Simulation summary

[DFT-PBEsol] (11-20) AgAuCuSn surface (P3m1, No. 156), thickness t = 8.4 Å (remark: doubtful): DOS within ~0.2 eV of EF = 0.333 states/eV per atom
[DFT-PBEsol] Y8Ti, (100) film, ~10 Å thick ({110} of the parent cubic lattice): DOS within ~0.2 eV of EF = 1.746 states/eV per atom
[r2SCAN+rVV10] (100) Sc2NiCu6 surface (C2/m, No. 12), thickness t = 10.9 Å: DOS within ~0.2 eV of EF = 0.474 states/eV per atom
[rev-vdW-DF2] (100) LaPd2GaGe surface (P4/nmm, No. 129), thickness t = 4.3 Å: DOS within ~0.2 eV of EF = 0.648 states/eV per atom
[DFT-r2SCAN] (100) FeCo3 surface (I4/mmm, No. 139), thickness t = 3.5 Å: DOS within ~0.2 eV of EF = 0.744 states/eV per atom, electron spin polarization in an energy window around EF = -48.07 %, max. atomic spin moment ms = 3.191 μB
[DFT-r2SCAN] LaPt (Cmcm, No. 63): DOS within ~0.2 eV of EF = 0.742 states/eV per atom, ⟨vF⟩ = 5.448 10⁵ m/s
[rVV10] MnV2S6 (C2/m, No. 12), sheet, 1 layer thick (remark: doubtful): DOS within ~0.2 eV of EF = 0.385 states/eV per atom, electron spin polarization in an energy window around EF = -49.17 %, max. atomic spin moment ms = 1.954 μB
[HISS] (11-20) Mo3Ru2Ni surface (P-6m2, No. 187), thickness t = 4.1 Å (remark: doubtful): DOS within ~0.2 eV of EF = 0.526 states/eV per atom
[r2SCAN+D3(BJ)] (010) HfZr2TiN4 surface (C2/m, No. 12), thickness t = 6.3 Å: DOS within ~0.2 eV of EF = 0.470 states/eV per atom
[PBEsol+U] (110) B2 DyAl surface, thickness t = 10.1 Å (remark: doubtful: the cells may be in different spin or electronic states, so their differences needn't come from the stated change): DOS within ~0.2 eV of EF = 0.613 states/eV per atom, electron spin polarization in an energy window around EF = 29.01 %, max. atomic spin moment ms = 5.040 μB
[DFT-PBEsol] (10-10) MgHf2Pt4Zn surface (R-3m, No. 166), thickness t = 5.2 Å (remark: doubtful): DOS within ~0.2 eV of EF = 0.455 states/eV per atom
[DFT (LDA)] Pt4Cu (I4/m, No. 87): DOS within ~0.2 eV of EF = 1.299 states/eV per atom